{"formula": "PaPoO", "sg": "P4/nmm, no. 129", "xc": "hybrid DFT (HSE06)", "calculated bandgap [eV]": 0.3}
{"formula": "Bi₃ScBa₃", "sg": "Cmce, no. 64", "xc": "r2SCAN+rVV10", "calculated bandgap [eV]": 0.9}
{"formula": "Na₅P₃O₁₀", "sg": "C2/c, no. 15", "xc": "hybrid DFT (HSE06)", "calculated bandgap [eV]": 6.6}
{"formula": "YRbSe₂", "sg": "R-3m, no. 166", "xc": "hybrid DFT (HSE06)", "calculated bandgap [eV]": 2.8}
{"formula": "YS₂", "sg": "Pnma, no. 62", "xc": "hybrid DFT (HSE06)", "calculated bandgap [eV]": 1.0}
{"formula": "CrSr₃Sb₂O₉", "sg": "P-3m1, no. 164", "xc": "hybrid DFT (HSE06)", "calculated bandgap [eV]": 0.0}
{"formula": "BiErNa₂S₄", "sg": "P2/m, no. 10", "xc": "hybrid DFT (HSE06)", "remark": "4f levels left out", "calculated bandgap [eV]": 2.8}
{"formula": "CaInGaF6", "sg": "P312", "xc": "hybrid DFT (HSE06)", "calculated bandgap [eV]": 4.8}
{"formula": "CaAu2S2", "sg": "I41/amd", "xc": "hybrid DFT (HSE06)", "calculated bandgap [eV]": 2.1}
{"formula": "Al₅PdRhSr", "sg": "Imm2, no. 44", "xc": "DFT (r2SCAN)", "calculated bandgap [eV]": 0.0}
{"formula": "ZnYB₅O₁₀", "sg": "P2₁/c, no. 14", "xc": "hybrid DFT (HSE06)", "calculated bandgap [eV]": 7.3}
{"formula": "TlBe₂Zr₂", "sg": "Cmmm, no. 65", "xc": "DFT (r2SCAN)", "calculated bandgap [eV]": 0.0}
{"formula": "Eu₃O₅H₄", "sg": "P-3m1, no. 164", "xc": "hybrid DFT (HSE06)", "calculated bandgap [eV]": 1.2}
{"formula": "AuCuI₂", "sg": "Pm, no. 6", "xc": "r2SCAN+rVV10", "calculated bandgap [eV]": 0.4}
{"formula": "TiSr₂S₈O₂₈", "sg": "P2₁/c, no. 14", "xc": "DFT (r2SCAN)", "calculated bandgap [eV]": 2.2}
{"formula": "SnLaS", "sg": "P4/nmm, no. 129", "xc": "r2SCAN+rVV10", "calculated bandgap [eV]": 0.0}
{"formula": "Ni6AlAs", "sg": "P4/mmm", "xc": "DFT (r2SCAN)", "calculated bandgap [eV]": 0.0}
{"formula": "TaIrSr₂O₆", "sg": "C2/m, no. 12", "xc": "DFT (r2SCAN)", "calculated bandgap [eV]": 1.9}
{"formula": "VPuCsI₆", "sg": "P312, no. 149", "xc": "r2SCAN+U", "calculated bandgap [eV]": 1.4}
{"formula": "B2S2O9", "sg": "C2", "xc": "GW (G0W0 from r2SCAN)", "calculated bandgap [eV]": 11.0}
{"formula": "SnPbLi₂SeS₃", "sg": "Cm, no. 8", "xc": "DFT (r2SCAN)", "calculated bandgap [eV]": 2.3}
{"formula": "RhSr₃O₆", "sg": "C2/m, no. 12", "xc": "DFT (r2SCAN)", "calculated bandgap [eV]": 0.5}
{"formula": "Np₂SrNa₃S₆", "sg": "C2/m, no. 12", "xc": "DFT (r2SCAN)", "calculated bandgap [eV]": 0.0}
{"formula": "Co₂VSc₂", "sg": "C2/c, no. 15", "xc": "DFT (r2SCAN)", "calculated bandgap [eV]": 0.0}